First-principles data

Crystal	Space group	System	Functional	Defect formation energy [eV]
KNa2LaCl6	R3	neutral La-on-Na antisite (site 2 of 2), 30-atom cell, from the pure elements	PBEsol	1.45